Calculated properties

crystal & space group & system & theory & remark & relaxation energy (charge +1, from the geometry of charge 0) [eV] & Huang Rhys factor (charge +1, from the geometry of charge 0) & effective phonon energy (charge +1, along the +1/0 configuration coordinate) [meV] & effective phonon energy (charge 0, along the +1/0 configuration coordinate) [meV] & emission width at 0 K (hole capture at charge 0) [eV] \\
\hline
polar orthorhombic HfO$_{2}$ & Pca2$_{1}$ & hydrogen interstitial, net spin 0 μB at charge +1 and 1 μB at charge 0 & HISS & one charge is never the lowest (negative U); such values missed their lab check & 1.72 & 39 & 40 & 40 & 0.71 \\